Calculated properties

1. orthorhombic Fe4Co4PtNi in Amm2, orthorhombic, at a pressure of 15 GPa: PBEsol magnetization M 1.6 μB per atom
2. rhombohedral PtHgF6 in R-3, rhombohedral, in the unit cell of NiHgF6: PBEsol elastic modulus C33 77.45 GPa, elastic modulus C44 25.12 GPa, polycrystalline Poisson's ratio ν (Hill average) 0.406, vL (polycrystal) 3.306 km s⁻¹, transverse sound velocity vt of the polycrystalline aggregate 1.315 km s⁻¹, elastic-constant Debye temperature TD 190.3 K